First-principles data

formula  symmetry  case  theory  result
As2 Cd1(0 0 1) slab  P2₁/c, #14  8.2 Å slab  r²SCAN  mean distance to the nearest neighbour 2.464 Å; distance between the film's outermost nuclei 6.811 Å; shortest distance between two atoms 2.392 Å
Nb1 S8 Se2 W4  Cm, #8  neutral W-site vacancy (V_W) (next to 4 S and 2 Se), 30-atom supercell  TASK  density of states within about 0.4 eV of the Fermi level 0.280 states/eV per atom